{"compound": "BaI4(100) slab", "space_group": "P-1", "system": "11.5 Å film", "method": "HSE12", "electron affinity (EA) [eV]": 4.31}
{"compound": "K2CdCl4(100) slab", "space_group": "C2/m", "system": "22.9 Å film", "method": "optB88-vdW", "electron affinity (EA) [eV]": 2.70}
{"compound": "Mn2GeBr6", "space_group": "C2/m", "system": "nanosheet, 2 layers", "method": "LDA+U", "electron affinity (EA) [eV]": 3.71}
{"compound": "ZrGeSeTe3", "space_group": "Cmc21", "system": "nanosheet, 2 layers", "method": "r²SCAN+D3(BJ)-ATM", "electron affinity (EA) [eV]": 3.97}